Simulation summary

[Fe(C4H5NO4)(H2O)3]⁺ in aqueous solution, octahedral, sextet, ligand bound by 1 amine N and 2 carboxyl O; ligand, in any protonation state: iminodiacetate
functional: ωB97M-V/SMD//B3LYP-D4 with no outer waters
lowest Wiberg bond order from Fe to the ligand's carboxyl O: 0.38
highest Wiberg bond order from Fe to the ligand's carboxyl O: 0.39
Wiberg bond order from Fe to the ligand's amine N: 0.27
lowest Wiberg bond order from Fe to water: 0.20
highest Wiberg bond order from Fe to water: 0.21

[Fe(C2O4)2(H2O)2]⁻ dissolved in water, octahedral, sextet, ligand bound by 4 carboxyl O; ligand, in any protonation state: oxalate
functional: ωB97M-V/SMD//B3LYP-D4 with no outer waters
lowest Wiberg bond order from Fe to the ligand's carboxyl O: 0.30
highest Wiberg bond order from Fe to the ligand's carboxyl O: 0.34
Wiberg bond order from Fe to water: 0.19